First-principles data

(111) cubic TiAu2Zn surface (space group Fm-3m, no. 225), terminated by a half layer of Zn, with Au beneath; r2SCAN meta-GGA; tensile surface stress averaged over directions: 1.2 N/m
hexagonal LaPd2In (space group P63/mmc, no. 194), pair of In_Pd and Pd_In antisite defects, charge: 0; r2SCAN meta-GGA; energy to exchange two nearby atoms: 1.25 eV
(0001) hexagonal V4CP2 surface (space group P-62m, no. 189), V6P5-terminated, with V6C3P beneath; r2SCAN meta-GGA; work function: 4.3 eV
(100) orthorhombic TiPdSi surface (space group Pnma, no. 62), Ti-terminated, with Pd beneath; r2SCAN meta-GGA; tensile surface stress averaged over directions: -1.1 N/m
alpha-quartz SiO2 (space group P3221), C on Si's site next to Ga on Si's site; HSE06 hybrid DFT (remark: the host may rearrange around C_Si–Ga_Si(+1); shallow levels aren't counted); highest stable charge: 1 e
matlockite-type SrClF (space group P4/nmm, no. 129), Sr vacancy; r2SCAN with HSE06 band edges; unpaired electrons (charge +2): 0.00; unpaired electrons (charge +1): 1; unpaired electrons (charge 0): 0.00; unpaired electrons (charge -2): 0.00
Pt5Ga3 (space group Cmmm), (221) surface, ending in PtGa over Pt3Ga; r2SCAN meta-GGA; work function: 5.1 eV
MoO3-II, Cu interstitial; HSE06 hybrid DFT; transition level above valence band (+3/+2): 0.06 eV; transition level below conduction band (+3/+2): 3.49 eV; transition level above valence band (+2/+1): 2.12 eV; transition level below conduction band (+2/+1): 1.43 eV; transition level above valence band (+1/0): 2.89 eV; transition level below conduction band (+1/0): 0.65 eV